Computed values

With HSE06 on r2SCAN geometries, we obtain for a Zn atom (bonded to 4 O at 1.87 to 2.04 Å) in InGaZnO4 (amorphous) (defect-free, quenched sample 7) (remark: such values missed their lab check; a learned potential made the glass) a nuclear quadrupole coupling constant C_Q of ⁶⁷Zn of -25.2 MHz.

With LAK on r2SCAN geometries, we obtain for a Zn atom (neighbours O at 1.85, 1.94, 1.99 and 2.28 Å; nearest metal Zn at 2.78 Å; 2.86 Å from the defect) at an O vacancy (charge +2; the missing O was bonded to 1 In, 1 Ga and 2 Zn; nearest metals Zn at 2.6 Å, Zn at 2.9 Å, Ga at 3.1 Å, In at 3.1 Å and In at 3.4 Å) in amorphous mixed oxide of indium, gallium and zinc in the atomic proportions 3:1:2 (remark: such values missed their lab check; a learned potential made the glass; includes a lasting rearrangement of the glass) a nuclear quadrupole coupling constant C_Q of ⁶⁷Zn of 40.3 MHz and a quadrupolar asymmetry parameter η_Q of 0.72.

Calculations on a Zn atom (bonded to 4 O; 3.44 Å from the defect) at an O vacancy holding one H (charge -1; as H on metal; the missing O was bonded to 1 Ga and 3 Zn; nearest metals Zn at 1.5 Å, Zn at 1.6 Å, Zn at 1.8 Å, Zn at 2.0 Å and Zn at 3.3 Å) in amorphous Ga-Zn oxide (Ga:Zn = 1:2) with HSE06 on r2SCAN geometries (remark: such values missed their lab check; a learned potential made the glass; metals trap two of the electrons, and in HSE06 such forms are almost never as stable as charge +1; the sign means little, as η is near 1) yield a nuclear quadrupole coupling constant C_Q of ⁶⁷Zn of 10.0 MHz.

With r2SCAN with semicore states, we obtain for a Zn atom (bonded to 4 O at 1.89 to 2.07 Å) in amorphous mixed oxide of indium, gallium and zinc in the atomic proportions 1:3:6 (defect-free, quenched sample 2) (remark: such values missed their lab check; a learned potential made the glass) a nuclear quadrupole coupling constant C_Q of ⁶⁷Zn of 25.6 MHz.

Calculations on a Zn atom (bonded to 5 O; to 6 O without the defect; 2.51 Å from the defect) at an O vacancy (charge +2; the missing O was bonded to 2 In and 2 Zn; nearest metals Zn at 2.5 Å, Zn at 2.5 Å, In at 2.5 Å, In at 3.0 Å and Zn at 3.1 Å) in amorphous mixed oxide of indium, gallium and zinc in the atomic proportions 2:1:3 with HSE06 on r2SCAN geometries (remark: such values missed their lab check; a learned potential made the glass) yield a nuclear quadrupole coupling constant C_Q of ⁶⁷Zn of 21.1 MHz.

Calculations on a Zn atom (bonded to 4 O at 1.95 to 2.13 Å) in amorphous mixed oxide of indium, gallium and zinc in the atomic proportions 3:1:1 (defect-free, quenched sample 1) with r2SCAN (remark: such values missed their lab check; a learned potential made the glass) yield a nuclear quadrupole coupling constant C_Q of ⁶⁷Zn of 25.0 MHz and a quadrupolar asymmetry parameter η_Q of 0.58.

Calculations on a Zn atom (neighbours O at 1.92, 1.94 and 1.96 Å; H at 1.72 Å; nearest metal Zn at 2.87 Å; 1.72 Å from the defect) at an O vacancy holding one H (charge +1; as H on metal; the missing O was bonded to 2 In and 2 Zn; nearest metals Zn at 1.8 Å, Zn at 1.9 Å, In at 2.2 Å, In at 2.6 Å and Ga at 3.4 Å) in amorphous mixed oxide of indium, gallium and zinc in the atomic proportions 2:1:2 with r2SCAN (remark: such values missed their lab check; a learned potential made the glass) yield a nuclear quadrupole coupling constant C_Q of ⁶⁷Zn of 21.0 MHz and a quadrupolar asymmetry parameter η_Q of 0.57.

With LAK on r2SCAN geometries, we obtain for a Zn atom (bonded to 4 O; 3.55 Å from the defect) at an O vacancy (charge 0; the missing O was bonded to 1 Ga and 3 Zn; nearest metals Zn at 1.3 Å, Zn at 1.6 Å, Zn at 1.8 Å, Ga at 2.3 Å and Zn at 3.3 Å) in amorphous Ga-Zn mixed oxide with a molar Ga-to-Zn ratio of 1:5 (remark: such values missed their lab check; a learned potential made the glass) a nuclear quadrupole coupling constant C_Q of ⁶⁷Zn of 19.1 MHz.

With r2SCAN, we obtain for a Zn atom (bonded to 4 O; 3.98 Å from the defect) (the lower in coupling of 2 such) at interstitial H (charge +1; as a hydroxyl; nearest metals Zn at 2.3 Å, In at 2.6 Å, In at 2.8 Å, In at 2.9 Å and Zn at 3.2 Å) in amorphous In-Zn mixed oxide with a molar In-to-Zn ratio of 1:2 (remark: such values missed their lab check; a learned potential made the glass; the sign means little, as η is near 1) a nuclear quadrupole coupling constant C_Q of ⁶⁷Zn of 21.8 MHz and a quadrupolar asymmetry parameter η_Q of 0.93.

With HSE06 on r2SCAN geometries, we obtain for a Zn atom (bonded to 4 O; 3.00 Å from the defect) at an O vacancy holding two H (charge 0; as two H on metals; the missing O was bonded to 1 In and 3 Zn; nearest metals Zn at 1.8 Å, In at 2.1 Å, Zn at 2.1 Å, Zn at 2.6 Å and Zn at 3.5 Å) in amorphous In-Ga-Zn oxide (In:Ga:Zn = 1:1:2) (remark: such values missed their lab check; a learned potential made the glass) a nuclear quadrupole coupling constant C_Q of ⁶⁷Zn of 25.2 MHz.

With LAK on r2SCAN geometries, we obtain for a Zn atom (bonded to 4 O; 3.85 Å from the defect) at interstitial H (charge -1; as a hydroxyl; nearest metals Zn at 2.3 Å, Zn at 2.3 Å, Zn at 2.4 Å, Zn at 2.5 Å and Zn at 2.7 Å) in amorphous In-Zn mixed oxide with a molar In-to-Zn ratio of 1:3 (remark: such values missed their lab check; a learned potential made the glass; it may ionize in a larger cell; metals trap two of the electrons, and in HSE06 such forms are almost never as stable as charge +1; includes a lasting rearrangement of the glass) a nuclear quadrupole coupling constant C_Q of ⁶⁷Zn of 18.5 MHz.

Calculations on a Zn atom (bonded to 4 O at 1.87 to 2.27 Å) in amorphous In-Ga-Zn oxide (In:Ga:Zn = 3:2:1) (defect-free, quenched sample 2) with LAK on r2SCAN geometries (remark: such values missed their lab check; a learned potential made the glass; the sign means little, as η is near 1) yield a nuclear quadrupole coupling constant C_Q of ⁶⁷Zn of 35.6 MHz.

Calculations on a Zn atom (bonded to 4 O at 1.94 to 2.06 Å) in amorphous mixed oxide of indium, gallium and zinc in the atomic proportions 4:2:3 (defect-free, quenched sample 6) with r2SCAN (remark: such values missed their lab check; a learned potential made the glass) yield a nuclear quadrupole coupling constant C_Q of ⁶⁷Zn of -21.0 MHz and a quadrupolar asymmetry parameter η_Q of 0.64.

Calculations on a Zn atom (bonded to 4 O; 3.14 Å from the defect) at interstitial H (charge -1; as a hydroxyl; nearest metals In at 2.6 Å, In at 2.6 Å, In at 2.8 Å, Zn at 3.1 Å and In at 3.2 Å) in amorphous In-Ga-Zn oxide (In:Ga:Zn = 2:2:1) with HSE06 on r2SCAN geometries (remark: such values missed their lab check; a learned potential made the glass; metals trap two of the electrons, and in HSE06 such forms are almost never as stable as charge +1; includes a lasting rearrangement of the glass) yield a nuclear quadrupole coupling constant C_Q of ⁶⁷Zn of -30.5 MHz.

With r2SCAN, we obtain for a Zn atom (bonded to 4 O; 3.04 Å from the defect) at an O vacancy (charge +2; the missing O was bonded to 1 Ga and 2 Zn; nearest metals Ga at 1.9 Å, Zn at 2.9 Å, Ga at 2.9 Å, Zn at 3.0 Å and Zn at 3.1 Å) in amorphous Ga-Zn oxide (Ga:Zn = 2:1) (remark: such values missed their lab check; a learned potential made the glass) a nuclear quadrupole coupling constant C_Q of ⁶⁷Zn of 25.5 MHz and a quadrupolar asymmetry parameter η_Q of 0.24.

Calculations on a Zn atom (bonded to 5 O at 1.97 to 2.09 Å) in amorphous In-Ga-Zn oxide (In:Ga:Zn = 2:1:1) (defect-free, quenched sample 4) with r2SCAN (remark: such values missed their lab check; a learned potential made the glass) yield a nuclear quadrupole coupling constant C_Q of ⁶⁷Zn of 21.5 MHz and a quadrupolar asymmetry parameter η_Q of 0.46.